{"formula": "YPt3Ge", "sg": "P4mm, No. 99", "xc": "MACE-MPA-0 (machine-learned potential)", "lowest ω_opt(Γ) (< 0 if imaginary) [1/cm]": 66.33}